Simulation summary

NiAs-type IrSn, substitutional Sb impurity at the Ir site, 16.7% Sb by OFR2 -> average DOS within approximately ±0.4 eV of the Fermi level 0.495 states/eV per atom
Fe3Co3Ni2 [Fmmm] by GGA-PBEsol -> magnetic moment 1.71 μB/atom
La6Ir2CoAu [R3], substitutional Li impurity at the Au site, 1 in 4 by optB88-vdW -> average DOS within approximately ±0.4 eV of the Fermi level 0.834 states/eV per atom
SrAuZn2Sn [I4mm], substitutional Ge impurity at the Sn site, 20% Ge by GGA-PBEsol -> average DOS within approximately ±0.4 eV of the Fermi level 0.351 states/eV per atom
(010) Pb2Sn2SeTe3 surface [C2/m], 8.9 Å film by HISS -> electron affinity χ 3.73 eV
IrAsTe [P213], substitutional O impurity at the As site, 1 in 8 by r²SCAN (remark: doubtful: the moment doesn't fit the electron count, so bands are partly filled on this k-mesh) -> total magnetic moment per cell 0.778 μB, maximum local spin moment 0.168 μB
AgS2 [Pa-3], (001) surface, 12.2 Å film by PET-OMAD-S (machine-learned potential) -> specific surface energy 0.22 J/m^2
Co4PtNi3 [R3m] by MACE-MPA-0 (machine-learned potential) -> incompressibility 202 GPa